When a defect pair of a Ge-for-Y substitution and a Si-for-Y substitution in cubic Y2O3 (Ia-3) (charge state +2, at the Y site coordinated by 6 O at 2.25–2.33 Å) is calculated with DFT-r2SCAN (remark: such values missed their lab check, which had only other elements), the initial-state Y 3d binding-energy shift from the perfect crystal (one atom 3.1 Å from the defect's centre, the lower in value of 2 sorts there) is 0.63 eV, the initial-state Y 3d binding-energy shift from the perfect crystal (one atom 3.1 Å from the defect's centre, the higher in value of 2 sorts there) is 0.96 eV, the initial-state Y 3d binding-energy shift from the perfect crystal (one atom 3.3 Å from the defect's centre) is 0.98 eV, the initial-state Y 3d binding-energy shift from the perfect crystal (one atom 4.7 Å from the defect's centre) is 0.30 eV and the initial-state Y 3d binding-energy shift from the perfect crystal (one atom 5.4 Å from the defect's centre) is 0.17 eV.